DFT results

When Ti4Mn4Co4SnGe3 (P-43m) is calculated with BLYP (remark: doubtful: it includes the strain energy of another functional's geometry), the ΔH_f is -0.21 eV/atom.
When Ge3Si2C (Cm) is calculated with r²SCAN, the ΔH_f is 0.26 eV/atom.
We ran HSE06 on the (100) surface of Ga3Al2P3Sb2 (Imm2) (8.1 Å film) and found that its theoretical VBM–CBM gap is 1.63 eV.
We ran r²SCAN on a neutral missing O atom (site 1 of 8) in Na2Te3Mo3O16 (C2) (24 atoms per supercell, pure elements as reference) and found that its E_f is 3.11 eV.
When a Sb substitutional on As in CuBaAs (I4_1md) (site fraction 1/10) is calculated with PBEsol, the substitution energy is 0.32 eV.
When Ni2Hf3SiGe3 (Cm) is calculated with PBEsol, the V/N is 15.4 Å³/atom.
When neutral antisite Ca on the Ta sublattice in TaCaNO2 (I4/mcm) (40 atoms per supercell, pure elements as reference) is calculated with HSE06 (remark: doubtful: it includes the strain energy of another functional's geometry), the E_f is 8.53 eV.
When a neutral Sr interstitial in Sr3Mg4Y (P4/mmm) (32-atom cell, from the pure elements) is calculated with PBEsol, the E_f is 2.42 eV.
We ran HSEsol on the (11-20) surface of TlCdSbCl6 (P312) (6.8 Å film) and found that its theoretical minimum direct band gap is 4.548 eV.
We ran OFR2 on a neutral Pt vacancy in Mo6PtAl (P-4m2) (32-atom cell) and found that its density of electronic states g(E) within roughly 0.4 eV on either side of the Fermi level is 0.744 states/eV per atom.
When a neutral Hf vacancy (next to 4 S and 2 Se) in Hf3TaS2Se6 (P2/m) (36-atom cell, from the pure elements) is calculated with vdW-DF-C09 (remark: doubtful: it includes the strain energy of another functional's geometry), the E_f is 5.92 eV.
When a SnCdK2S4(100) slab (C2) (7.1 Å thin film) is calculated with r2SCAN+D3(BJ), the electron affinity (EA) is 3.58 eV.